- polar orthorhombic (Pca21) Hf0.5Zr0.5O2 with Al on 6.25% of the cation sites, Ge on 3.12% of the cation sites and compensating vacancies on 1.56% of the O sites, stress-free, one quasi-random Zr15Hf14Al2GeO63 cell, uniform polarization reversal with the polar and spacer layers swapping roles: r2SCAN+rVV10 (remark: this method missed its lab check; real films switch at far lower fields) ideal coercive field from the steepest point of the switching energy profile, forward 6.5 MV/cm, ideal coercive field from the steepest point of the switching energy profile, backward 4.2 MV/cm
- wz-AlN:Mg,Hf with 16.7% Mg and 16.7% Hf as percentages of all cation sites, stress-free, one quasi-random Al32Mg8Hf8N48 cell, uniform polarization reversal through the layered hexagonal structure: DFT (r2SCAN) (remark: the same calculation in r2SCAN+rVV10 missed its lab check; real films switch at far lower fields) ideal coercive field from the steepest point of the switching energy profile, forward 15.9 MV/cm, ideal coercive field from the steepest point of the switching energy profile, backward 15.6 MV/cm
- wurtzite ZnO alloyed with Sr at 25% of the cation sites, stress-free, one quasi-random Zn36Sr12O48 cell, uniform polarization reversal through the layered hexagonal structure: DFT (LDA) (remark: the same calculation in r2SCAN+rVV10 missed its lab check; real films switch at far lower fields) ideal coercive field from the steepest point of the switching energy profile, forward 21.1 MV/cm, ideal coercive field from the steepest point of the switching energy profile, backward 20.5 MV/cm
- HfO₂ in the polar orthorhombic Pca2_1 structure doped with Si at 6.25% of cation sites and containing uncompensated O vacancies at 1.56% of O sites, stress-free, one quasi-random Hf30Si2O63 cell, uniform polarization reversal with oxygen crossing the cation planes, through Pbcm: r2SCAN+rVV10 (remark: this method missed its lab check; real films switch at far lower fields) ideal coercive field from the steepest point of the switching energy profile, forward 22.0 MV/cm, ideal coercive field from the steepest point of the switching energy profile, backward 19.4 MV/cm